DFT results

Calculations on cyclo[C(CHC)CH(O)CHCHCHCH](ads) + O(ads) → cyclo[C(CHC)CH(O)CCHCHCH](ads) + OH(ads) on Ru(10-15) with rev-vdW-DF2 yield a r(C···H) of the scissile bond in the transition structure of 1.71 Å, a length of the forming H-O bond in the transition state of 1.08 Å, a TS imaginary mode frequency with a frozen slab (absolute value) of 308 cm-1, a net Bader charge of the adsorbate at the transition state of -2.12 e and a zero-point vibrational energy correction to the forward reaction barrier of -0.15 eV.